{"formula": "hexagonal RhNiP(10-10)", "sg": "P-62m", "case": "5.1 Å thick film", "xc": "hybrid DFT (HSE06)", "remark": "doubtful: it includes the strain energy of another functional's geometry", "specific surface energy [J m⁻²]": 1.73}